Crystal, Space group, Method, Remark, Result
ZrTa2Pd9, I4/mmm, r²SCAN, -, mean Bader basin volume V_Bader of Zr 12.6 Å3; mean Bader basin volume V_Bader of Ta 13.1 Å3; mean Bader basin volume V_Bader of Pd 16.3 Å3
NiCo3O8, Cmc21, r2SCAN+U shifted to the HSE06 gap, -, theoretical onset energy in excess of the band gap Eg 0.15 eV; direct-transition absorption onset at α = 10 × 10⁴ cm⁻¹ 2.20 eV; direct absorption coefficient at 589 nm 4.1 per μm; maximum theoretical PV efficiency for a 0.5-micrometer-thick absorber (direct absorption only) 20.6 %
ordered Sr0.5Ca0.5Cu2Al, P-6m2, r²SCAN, -, "ħω_p (intraband, unscreened) 5.89 eV; lowest bare plasma energy over all polarisations 2.72 eV; energy of the lowest-lying plasmon 3.26 eV; transparency bandwidth above the plasmon resonance 0.00 eV; −ε′/ε″ (633 nm) 0.99; αs (opaque sample) 31 %"
Mn2IrBr8, C2/m, r2SCAN+U+rVV10, -, site-resolved magnetic moment (Mn) 4.46 Bohr magnetons; site-resolved magnetic moment (Ir) -0.36 Bohr magnetons
DyHoCBr2, P3m1, r2SCAN+rVV10 shifted to the HSE06 gap, 4f levels left out, theoretical onset energy in excess of the band gap Eg 0.09 eV; direct-transition absorption onset at α = 10 × 10⁴ cm⁻¹ 1.59 eV; direct absorption coefficient at 589 nm 18 per μm; maximum theoretical PV efficiency for a 0.5-micrometer-thick absorber (direct absorption only) 29.0 %
NbVAl2, I4/mmm, r²SCAN, -, mean Bader charge on niobium atoms -0.24 e; mean Bader charge on vanadium atoms 0.43 e; mean Bader charge on aluminum atoms -0.10 e
Nb2Be17, R-3m, r²SCAN, -, mean Bader charge on niobium atoms 0.71 e
Ni2Zn, C2/m, r2SCAN+SOC, -, magnetic anisotropy constant K 0.43 MJ/m³; magnetocrystalline anisotropy (MCA) 0.060 meV per magnetic atom; magnetic anisotropy field HK 5.0 T; κ (magnetic hardness) 3.38; upper limit of the energy product 9 kJ/m³; spin magnetisation 0.22 T
MgTaRu2, Fm-3m, r²SCAN, -, mean Bader basin volume V_Bader of Mg 4.8 Å3; mean Bader basin volume V_Bader of Ta 14.0 Å3; mean Bader basin volume V_Bader of Ru 20.7 Å3
ordered BaAg2Sb0.5As1.5, P-4m2, r²SCAN, -, bulk modulus K 63 GPa
PrFe4As12, Im-3, r²SCAN, 4f moments left out, d ln M/d ln V 3.74; K 125 GPa
GdCu6, Pnma, r²SCAN, -, Gd 5d PDOS at EF (states/eV/Gd atom) 0.79; Gd 4f PDOS at EF (states/eV/Gd atom) 0.045; Cu 3d PDOS at EF (states/eV/Cu atom) 0.094